DFT results

With ωB97X-D3(BJ), we obtain for the homogeneous gas reaction in which TaH2F3 and BH3 swap ligands to yield TaH3F2 and BH2F a r(Ta–H) for the bond formed in the first product of 1.73 Å, a MBO(Ta–H) for the new bond in the first product of 0.96, a partial atomic charge (Hirshfeld) on Ta in product 1 of 0.73 e, a length of the newly formed B–F bond in the second product of 1.32 Å, a BO_Mayer(B–F) of the new bond in product 2 of 1.21 and a B Hirshfeld charge (product 2) of 0.26 e.